First-principles data

* PHF2 [P21/m]: r2SCAN+rVV10 net magnetic moment μ 0.00 Bohr magnetons per atom
* LuScRu2 [Fm-3m]: linear response in PBEsol dimensionless e-ph coupling constant 0.40
* monoclinic BeP2O4F4 [C2/c, monoclinic]: hybrid DFT (HSE06) computed lowest direct bandgap 8.38 eV
* β-NaLiSO4 [P31c]: DFT (r2SCAN) formation energy from the elements -2.01 eV/atom